First-principles data

Formula	Space group	Case	Theory	Substitution energy E_sub [eV]
zinc-blende ZnS	F-43m	Mg substituting for Zn, 1 in 16	r²SCAN+D3(BJ)-ATM	-1.26